Simulation summary

| crystal | space group | theory | result |
|---|---|---|---|
| Nb(S₂)(P₂S₆) | Cmce | r²SCAN+rVV10 shifted to the HSE06 gap | n∞ 2.32; ε∞ 5.40; refractive index at a wavelength of 589 nm 2.47; Δn (long-wavelength limit) 0.248; Δn at 589 nm 0.336; energy at which direct absorption first reaches 1 per micrometre 2.45 eV |
| thallium praseodymium thulium telluride Tl₃Pr₂TmTe₆ | C2/m | r²SCAN+rVV10 shifted to the HSE06 gap | n∞ 3.02; ε∞ 9.10; refractive index at a wavelength of 589 nm 3.60; Δn (long-wavelength limit) 0.024; Δn at 589 nm 0.023; energy at which direct absorption first reaches 1 per micrometre 2.16 eV |
| barium yttrium silver oxide BaYAgO₃ | P2₁/m | r²SCAN shifted to the HSE06 gap | n∞ 2.03; ε∞ 4.12; refractive index at a wavelength of 589 nm 2.10; Δn (long-wavelength limit) 0.074; Δn at 589 nm 0.101; Abbe number 18 |
| Ag₂GeF₆ | P2₁/c | r²SCAN shifted to the HSE06 gap | n∞ 1.54; ε∞ 2.36; refractive index at a wavelength of 589 nm 1.55; Δn (long-wavelength limit) 0.004; Δn at 589 nm 0.005; Abbe number 67 |
| C₁₄H₁₂CuN₂O₈S₂ | P1̄ | r²SCAN+rVV10 shifted to the HSE06 gap | n∞ 1.77; ε∞ 3.12; refractive index at a wavelength of 589 nm 1.80; Δn (long-wavelength limit) 0.327; Δn at 589 nm 0.358; Abbe number 33 |
| LiTcO4·3H2O | P63mc | r²SCAN+rVV10 shifted to the HSE06 gap | n∞ 1.83; ε∞ 3.34; refractive index at a wavelength of 589 nm 1.88; Δn (long-wavelength limit) 0.034; Δn at 589 nm 0.033; Abbe number 24 |
| sodium indium sulfide NaIn₃S₅ | Pbam | r²SCAN shifted to the HSE06 gap | n∞ 2.57; ε∞ 6.59; refractive index at a wavelength of 589 nm 2.77; Δn (long-wavelength limit) 0.010; Δn at 589 nm 0.032; energy at which direct absorption first reaches 1 per micrometre 2.57 eV |
| Rb₂FeIF₆ | I4/mmm | r²SCAN+U shifted to the HSE06 gap | n∞ 1.57; ε∞ 2.48; refractive index at a wavelength of 589 nm 1.60; Δn (long-wavelength limit) 0.140; Δn at 589 nm 0.161; Abbe number 25 |
| PrPS | Pnma | r²SCAN shifted to the HSE06 gap | n∞ 3.07; ε∞ 9.43; refractive index at a wavelength of 589 nm 3.37; Δn (long-wavelength limit) 0.150; Δn at 589 nm 0.507; energy at which direct absorption first reaches 1 per micrometre 1.43 eV |
| C18H14F4N2O2 | P-1 | r²SCAN+rVV10 shifted to the HSE06 gap | n∞ 1.75; ε∞ 3.06; refractive index at a wavelength of 589 nm 1.79; Δn (long-wavelength limit) 0.397; Δn at 589 nm 0.436; Abbe number 26 |
| thallium silver plutonium bromide TlAgPu₂Br₈ | P2/m | r²SCAN+rVV10 shifted to the HSE06 gap | n∞ 1.92; ε∞ 3.67; refractive index at a wavelength of 589 nm 1.97; Δn (long-wavelength limit) 0.104; Δn at 589 nm 0.122; Abbe number 23 |
| copper zinc fluoride CuZnF₄ | Cmmm | r²SCAN shifted to the HSE06 gap | n∞ 1.53; ε∞ 2.35; refractive index at a wavelength of 589 nm 1.55; Δn (long-wavelength limit) 0.042; Δn at 589 nm 0.046; Abbe number 55 |